First-principles data

At the MACE-MPA-0 (machine-learned potential) level, ordered Mg0.25Hg0.75S0.5Se0.5 [R3m] shows a K_0 of 44 GPa.